Computed values

B1 BaTe, (110) biaxial strain, ε∥ = +3%, ε⊥ = 0 by PET-OMat-S (machine-learned potential) => strain energy 15.12 meV/atom, mean in-plane stress (negative in compression) 1.713 GPa
LiLuC2O6 in R-3, no. 148, under uniaxial strain of +2.4% in the [0001] direction by r²SCAN+D4 => strain energy 1.588 meV/atom, uniaxial stress (tension positive) 2.030 GPa